Simulation summary

With r2SCAN+rVV10, we obtain for Mg2Ge2As3P (space group C2) a density of 3.93 g/cm³, an energy above competing phases of 17 meV/atom and a cohesive energy of 3.42 eV/atom.
With r2SCAN, we obtain for β-Ca2SiO4 a lattice thermal conductivity along a at 300 K by the Boltzmann equation in r2SCAN of 2.58 W/(m K), a lattice thermal conductivity along b at 300 K by the Boltzmann equation in r2SCAN of 3.40 W/(m K), a lattice thermal conductivity along c at 300 K by the Boltzmann equation in r2SCAN of 2.63 W/(m K), a free path beyond which half of the heat is carried at 300 K by the Boltzmann equation in r2SCAN of 12.7 nm, a mean lattice thermal conductivity with one isotope of each element at 300 K by the Boltzmann equation in r2SCAN of 2.90 W/(m K) and a share of the heat-carrying phonons' scattering that is by four-phonon collisions at 300 K by the Boltzmann equation in r2SCAN of 12.5 %.
With r2SCAN, we obtain for AgCuHgSnS4 (space group I-4) (temperature: 300) a share of the heat-carrying phonons' scattering that is by four-phonon collisions at 300 K by the Boltzmann equation in r2SCAN of 37.4 % and a free path beyond which half of the heat is carried at 300 K by the Boltzmann equation in r2SCAN of 17.7 nm.
With a model fitted to full electron-phonon transport (PBEsol, on bands fitted to HSE06's), we obtain for CdGeO3 ilmenite (space group R-3) a best power factor with holes, as a mean over directions, by a model fitted to full matrix elements of 11 μW/(cm K²).